Density: calculated and measured

### BaSO3 (P21/m)
| source | value | notes |
|---|---|---|
| expt. | 4.44 g/cm³ | monoclinic, 298 K |
| expt. | 4.43 g/cm³ | - |
| PBE0 | 4.38 g/cm³ | calculated |
| PBEsol | 4.537 g/cm³ | calculated |
| r²SCAN | 4.41 g/cm³ | calculated |
| HSE06 | 4.36 g/cm³ | calculated |
| PBE | 4.25 g/cm³ | calculated |

### 84R-SiC (R3m)
| source | value | notes |
|---|---|---|
| expt. | 3.21 g/cm³ | 84R |
| r²SCAN | 3.22 g/cm³ | calculated |
| HSE06 | 3.238 g/cm³ | calculated |

### MnBr2 (P-3m1)
| source | value | notes |
|---|---|---|
| expt. | 4.38 g/cm³ | given as specific gravity |
| expt. | 4.385 g/cm³ | 298 K, specific gravity 25/4 C |
| expt. | 4.39 g/cm³ | hexagonal |
| r²SCAN | 4.23 g/cm³ | calculated |
| r²SCAN+rVV10 | 4.49 g/cm³ | calculated |
| r²SCAN+U+rVV10 | 4.42 g/cm³ | calculated |
| r²SCAN+U | 4.17 g/cm³ | calculated |

### PBr3 (Pnma)
| source | value | notes |
|---|---|---|
| expt. | 3.47 g/cm³ | from unit cell |
| r²SCAN+D4 | 3.42 g/cm³ | calculated |
| PBE+D3 | 3.48 g/cm³ | calculated |
| r²SCAN+rVV10 | 3.56 g/cm³ | calculated |

### Na2S·5H2O (Cmcm)
| source | value | notes |
|---|---|---|
| expt. | 1.58 g/cm³ | orthorhombic, 298 K |
| r²SCAN+rVV10 | 1.66 g/cm³ | calculated |
| r²SCAN | 1.62 g/cm³ | calculated |

### zinc-blende CdTe
| source | value | notes |
|---|---|---|
| expt. | 5.86 g/cm³ | 300 K |
| expt. | 5.8 g/cm³ | zinc blende |
| PBE | 5.497 g/cm³ | calculated |
| PBE0 | 5.63 g/cm³ | calculated |
| PBEsol | 5.824 g/cm³ | calculated |
| r²SCAN | 5.652 g/cm³ | calculated |
| HSE06 | 5.61 g/cm³ | calculated |

### Pd2CuSn (Pmmm)
| source | value | notes |
|---|---|---|
| expt. | 10.7 g/cm³ | cabriite, calculated from measured cell, X-ray |
| expt. | 11.1 g/cm³ | cabriite, directly measured, natural mineral |
| expt. | 10.73 g/cm³ | cabriite, X-ray density |
| r²SCAN | 10.61 g/cm³ | calculated |

### KFe(SO4)2 (C2/m)
| source | value | notes |
|---|---|---|
| expt. | 2.88 g/cm³ | yavapaiite |
| expt. | 2.92 g/cm³ | yavapaiite, calculated from X-ray cell |
| expt. | 2.891 g/cm³ | yavapaiite, calculated from the cell, X-ray cell |
| r²SCAN+U | 2.88 g/cm³ | calculated |
| r²SCAN | 2.88 g/cm³ | calculated |